Calculations on HfSiC₂ (No. 156) with HSE06@PBE yield a calculated VBM–CBM gap of 1.94 eV.

With HSE06@PBE, we obtain for NaInSe2 (R-3m) a calculated VBM–CBM gap of 1.78 eV.

In the lab, Li3Sb (Fm-3m) shows a band gap of 1.25 eV (β). Calculations on cubic lithium antimonide with PBE yield a calculated VBM–CBM gap of 0.68 eV.

With PW91, we obtain for AlPtNi (No. 107) a calculated VBM–CBM gap of 0.00 eV.